dissociation of adsorbed Ta(CH<sub>3</sub>O)<sub>5</sub>(NH) to adsorbed Ta(CH<sub>3</sub>O)<sub>5</sub> and NH on N-terminated ε-TaN(10-11)
functional: harmonic transition-state theory on optB88-vdW//rev-vdW-DF2
remark: the same calculation in rev-vdW-DF2 missed its lab check on barriers; a much lower path may exist
log10 k<sub>fwd</sub> (s⁻¹) at 200 °C: -4.9
log10 k<sub>fwd</sub> (s⁻¹) at 300 °C: -1.5
log10 k<sub>fwd</sub> (s⁻¹) at 400 °C: 0.8
common logarithm of the rate constant of the back reaction in s⁻¹ per site, at 300 °C and unit coverages: -11.1

the reaction SiBrI2* → SiI2* + Br* on Sc/Si-terminated ScSi(010) (axes c < a < b)
functional: harmonic transition-state theory on optB88-vdW//rev-vdW-DF2
remark: the same calculation in rev-vdW-DF2 missed its lab check on barriers; the saddle is mainly another motion than the bond's breaking; a reactant or product has no intact minimum; further bonds break past the saddle
log10 k<sub>fwd</sub> (s⁻¹) at 200 °C: 12.2
log10 k<sub>fwd</sub> (s⁻¹) at 300 °C: 12.2
log10 k<sub>fwd</sub> (s⁻¹) at 400 °C: 12.2

loss of one H atom from adsorbed CHCHNH to the surface, forming CHCHN* and H*, on Al-terminated NiAl(100)
functional: harmonic transition-state theory on r²SCAN+rVV10//rev-vdW-DF2
remark: the same calculation in rev-vdW-DF2 missed its lab check on barriers
log10 k<sub>fwd</sub> (s⁻¹) at 200 °C: -0.6
log10 k<sub>fwd</sub> (s⁻¹) at 300 °C: 1.8
log10 k<sub>fwd</sub> (s⁻¹) at 400 °C: 3.5
common logarithm of the rate constant of the back reaction in s⁻¹ per site, at 300 °C and unit coverages: -0.9

Cl transfer to the surface, SiClOC(CH<sub>3</sub>)(CHC(CH<sub>3</sub>)(O))* → SiOC(CH<sub>3</sub>)(CHC(CH<sub>3</sub>)(O))* + Cl*, on Co/Si-terminated CoSi<sub>2</sub>(110)
functional: harmonic transition-state theory on RPBE//rev-vdW-DF2
log10 k<sub>fwd</sub> (s⁻¹) at 200 °C: 1.1
log10 k<sub>fwd</sub> (s⁻¹) at 300 °C: 3.2
log10 k<sub>fwd</sub> (s⁻¹) at 400 °C: 4.6
common logarithm of the rate constant of the back reaction in s⁻¹ per site, at 300 °C and unit coverages: 4.7

loss of one I atom from adsorbed SiClI<sub>3</sub> to the surface, forming SiClI<sub>2</sub>* and I*, on Si-terminated Mo<sub>5</sub>Si<sub>3</sub>(110)
functional: harmonic transition-state theory on RPBE//rev-vdW-DF2
log10 k<sub>fwd</sub> (s⁻¹) at 200 °C: 1.0
log10 k<sub>fwd</sub> (s⁻¹) at 300 °C: 3.1
log10 k<sub>fwd</sub> (s⁻¹) at 400 °C: 4.6
common logarithm of the rate constant of the back reaction in s⁻¹ per site, at 300 °C and unit coverages: -0.1
log10 of the probability of reaction per surface impingement from the gas at 300 °C: -9.5

bond scission in Al(C<sub>2</sub>H<sub>5</sub>)<sub>3</sub>* giving Al(C<sub>2</sub>H<sub>5</sub>)<sub>2</sub>* and C<sub>2</sub>H<sub>5</sub>* on the Al-terminated (110) facet of Al<sub>3</sub>Ti bearing 17.1 Al adatoms per nm², 1.4 nm² of surface per periodic cell
functional: harmonic transition-state theory on r²SCAN+rVV10//rev-vdW-DF2
remark: the same calculation in rev-vdW-DF2 missed its lab check on clean surfaces' barriers; the surface itself rearranges; may be too fast, as any rise to the separated fragments isn't counted
log10 k<sub>fwd</sub> (s⁻¹) at 200 °C: 9.2
log10 k<sub>fwd</sub> (s⁻¹) at 300 °C: 9.9
log10 k<sub>fwd</sub> (s⁻¹) at 400 °C: 10.3
log10 of the probability of reaction per surface impingement from the gas at 300 °C: -0.3

reaction Ru(C6H6)(tmm)* → Ru(C6H6)* + tmm* on Ru(0001) precovered with 10.1 O per nm², 1.59 nm² cell, tmm: trimethylenemethane
functional: harmonic transition-state theory on RPBE//rev-vdW-DF2
remark: the path may rise further; only an estimate, as no saddle converged; may be too fast, as any rise to the separated fragments isn't counted; the reactant is unbound in this method, so this means little
log10 k<sub>fwd</sub> (s⁻¹) at 200 °C: 6.6
log10 k<sub>fwd</sub> (s⁻¹) at 300 °C: 7.6
log10 k<sub>fwd</sub> (s⁻¹) at 400 °C: 8.3

I abstraction by adsorbed Al(CH<sub>3</sub>CH(CH<sub>2</sub>)CH<sub>3</sub>)3 from CuI* on Al/Cu-terminated η2-CuAl(001) (lattice axes ordered b < c < a), forming Al(CH<sub>3</sub>CH(CH<sub>2</sub>)CH<sub>3</sub>)3I* and Cu*
functional: harmonic transition-state theory on rev-vdW-DF2
remark: this method missed its lab check on barriers; a pose with a barely broken bond is lower; only an estimate, as no saddle converged
base-10 logarithm of the per-site forward rate constant in s⁻¹ at 200 °C and unit coverages: 5.5
base-10 logarithm of the per-site forward rate constant in s⁻¹ at 300 °C and unit coverages: 6.6
base-10 logarithm of the per-site forward rate constant in s⁻¹ at 400 °C and unit coverages: 7.4